TASK on r2SCAN geometries gives Ga-substituted ZnSe (F-43m, 3.12% Ga occupancy on the Zn site, 6.9×10²⁰ cm⁻³) (non-SOC calculation, ordered array of neutral impurities, host at its undoped r2SCAN lattice constants) (remark: not checked against measurements; its carriers are neither clearly free nor bound) a computed centroid of the majority-spin Ga s-derived in-gap level, measured from the valence band maximum of 2.46 eV, a computed majority-spin Ga s in-gap band minimum relative to the VBM of 2.24 eV, a computed top of the majority-spin Ga s level in the gap above the valence band edge of 2.51 eV, a percent occupancy of the majority-spin Ga s level in the forbidden gap of 100 % and a Ga-projected weight of the majority-spin Ga s level within the bandgap of 37 %.